Computed values

* amorphous InGaZnO4, O atom (neighbours Ga at 1.90 Å (which has 4 O), In at 2.18 Å (5 O), In at 2.23 Å (6 O), In at 2.56 Å (6 O)), defect-free, quenched sample 5, 1 eV broadening, energy scale calibrated to ZnO's measured peak: r2SCAN with half a core hole (remark: not checked against measurements; a learned potential made the glass) σ_peak (O K-edge absorption, 1st of 2 peaks) 1.20 Mb, O K-edge XAS peak cross-section (peak 2 of 2) 0.95 Mb